Calculated properties

Crystal & Space group & Case & experiment & Method & Remark & Result \\
\hline
MgSe & P42/mnm & - & MgSe (rocksalt, Fm-3m): formation enthalpy = -272.3 kJ/mol (298 K) & DFT (r2SCAN) & - & formation energy from the elements -1.4 eV per atom \\
SbSe2 & C2/m & - & - & r2SCAN+rVV10 & - & formation energy from the elements -0.2 eV per atom \\
Nb40W8Os16O & P-4m2 & no spin & - & DFT (r2SCAN) & - & calculated density 12.65 g cm⁻³; atomization energy per atom 7.26 eV per atom; DOS(EF) 0.446 per eV per atom \\
SrNi₂ & P3̄m1, trigonal & - & - & r2SCAN+rVV10 & the magnetic order is undecided & total magnetic moment per atom 0.2 μB per atom \\
Ac₃BiS₃ & R3c, rhombohedral & (101̄0) slab & - & r2SCAN+rVV10 & may be polar & surface energy 0.8 J/m² \\
TiNiB3 & Cmcm & (010) surface & - & DFT (r2SCAN) & - & surface energy 2.1 J/m² \\
Zr₂Mn₃Si & P6₃/mmc, hexagonal & - & - & DFT (r2SCAN) & - & formation energy from the elements -0.4 eV per atom \\
Ca₃Al₂Ti₃O₁₂ & Ia3̄d, cubic & - & - & DFT (PBEsol) & - & volume 12 Å3/atom \\
La₄NiAg & F4̄3m, cubic & (100) slab, without spin polarization & - & DFT (r2SCAN) & - & surface energy 0.8 J/m² \\
CsLi4AlAs2S & Ibam & - & - & r2SCAN+rVV10 & - & calculated band gap 1.7 eV \\
yttrium oxytelluride & P3̄m1, trigonal & - & - & DFT (r2SCAN) & - & total magnetic moment per atom 0.0 μB per atom \\
Sc₃C₂ & Fddd, orthorhombic & - & - & DFT (r2SCAN) & - & B0 105 GPa \\